Calculated properties

[DFT (r2SCAN)] N at the [1-10]-tilt Σ3 (111) symmetric grain boundary in bcc W, interstitial, 2.87 solute atoms per nm²: closest N-W approach = 2.12 Å, Bader-analysis charge state of the nitrogen solute (negative = electrons gained) = -1.60 e, Δδn (normal expansion, relative to clean GB) = 0.02 Å